Within hybrid DFT (HSE06), the complex formed by a vanadium-for-Si substitution and a C-site vacancy in 4H-silicon carbide (#186) (in the hh configuration (C on h, Si on h), M = 1 μB (q = +2) and 2 μB (q = +1), metastable structure at q = +2) is found to have a (1+/2+) level relative to the valence band maximum of 0.15 eV and a (1+/2+) level's depth below the conduction band minimum of 2.99 eV. Within DD-r²SCAN, B on Si's site next to interstitial Fe in diamond cubic Si (Fd-3m) (net spin 4 μB at charge +1 and 3 μB at charge 0) is found to have a (0/1+) level relative to the valence band maximum of 0.02 eV and a (0/1+) level's depth below the conduction band minimum of 1.12 eV. Within r²SCAN+rVV10 + spin-orbit coupling, interstitial Ru inside the layer in free-standing monolayer 2H-WSe2 (remark: the same atoms are lower as another defect; such values missed their lab check) is found to have a (0/1+) level relative to the valence band maximum of -0.09 eV, a (0/1+) level's depth below the conduction band minimum of 1.51 eV, an ε(+1/0) vs. vacuum of -5.18 eV, a (1−/0) level relative to the valence band maximum of 0.93 eV, a (1−/0) level's depth below the conduction band minimum of 0.48 eV and an ε(0/-1) vs. vacuum of -4.16 eV. Within DFT (r2SCAN), Sn on Hf's site next to Y on Hf's site in monoclinic HfO2 (P21/c) (in its lowest form at each charge) (remark: not checked against measurements) is found to have a (1−/0) level relative to the valence band maximum of 0.05 eV, a pressure coefficient of ε(0/-1) − E_V of -1 meV/GPa and a d(E_C − E_T)/dp, 0/-1 level of 7 meV/GPa.